Crystal  Symmetry  Case  Method  Remark  Result
Ga2MnSbO8  #65  pressurized to 20 GPa  r²SCAN+rVV10  -  DOS within ~0.4 eV of EF 0.195 states/eV per atom; spin polarization ratio near the Fermi energy 78.61 %; maximum atom-resolved spin moment 2.231 μ_B
AlGa3Ta4  #25  -  GGA-PBEsol  -  formation enthalpy -0.23 eV per atom
NbCa2O4  #139  -  GGA-PBEsol  -  formation enthalpy -2.84 eV per atom
LuAsSb  #129  at the lattice parameters of CeAsSb  HSE12s+SOC  doubtful  DOS within ~0.2 eV of EF 0.552 states/eV per atom